First-principles data

MnNi₇ (space group Fm3̄m)
functional: r2SCAN
lattice parameter along the a axis: 7.025 Å
density ρ: 8.924 g/cm3
average nearest-neighbor distance ⟨dNN⟩: 2.484 Å
shortest bond length from Mn to its first coordination sphere: 2.484 Å
longest Mn bond length in the first coordination shell: 2.484 Å

ScAl₃N₄ (space group Amm2)
functional: r2SCAN
lattice parameter along the a axis: 3.174 Å
unit cell dimension b: 6.389 Å
lattice parameter c: 9.013 Å
density ρ: 3.306 g/cm3
average nearest-neighbor distance ⟨dNN⟩: 1.915 Å
shortest bond length from Al to its first coordination sphere: 1.871 Å

KNaTl₂I₄ (space group P2/m), under uniaxial strain of +1.5% in the [100] direction
functional: r2SCAN
lattice parameter along the a axis: 8.588 Å
unit cell dimension b: 4.855 Å
lattice parameter c: 8.503 Å
density ρ: 4.849 g/cm3
average nearest-neighbor distance ⟨dNN⟩: 3.414 Å
shortest bond length from Na to its first coordination sphere: 3.354 Å

SiGeO₄ (space group Cc), -0.8% biaxial strain parallel to (001)
functional: r2SCAN
lattice parameter along the a axis: 4.952 Å
unit cell dimension b: 8.795 Å
lattice parameter c: 8.431 Å
density ρ: 2.979 g/cm3
shortest bond length from Si to its first coordination sphere: 1.617 Å
longest Si bond length in the first coordination shell: 1.623 Å

As₄SiS₈ (space group F4̄3m), P = 2 GPa
functional: r2SCAN
lattice parameter along the a axis: 10.35 Å
density ρ: 3.497 g/cm3
average nearest-neighbor distance ⟨dNN⟩: 2.301 Å
shortest bond length from S to its first coordination sphere: 2.122 Å
longest S bond length in the first coordination shell: 2.414 Å
relative volume variation: -3.990 %

MgCu₂SiTe₄ (space group I4̄2m)
functional: HSE06
lattice parameter along the a axis: 6.155 Å
lattice parameter c: 11.84 Å
density ρ: 5.109 g/cm3
average nearest-neighbor distance ⟨dNN⟩: 2.585 Å

SrO₂ (space group Cmcm), under uniaxial strain of +0.75% in the [001] direction
functional: r2SCAN
lattice parameter along the a axis: 5.138 Å
unit cell dimension b: 8.263 Å
lattice parameter c: 4.930 Å
density ρ: 3.796 g/cm3
average nearest-neighbor distance ⟨dNN⟩: 1.829 Å
shortest bond length from O to its first coordination sphere: 1.496 Å
experiment: unstrained SrO2 (tetragonal, I4/mmm): density 4.78 g/cm³ (298 K)

Sb₂S₂Se (space group R3̄m)
functional: HSE06+D3
lattice parameter along the a axis: 3.915 Å
lattice parameter c: 28.65 Å
density ρ: 5.064 g/cm3
average nearest-neighbor distance ⟨dNN⟩: 2.714 Å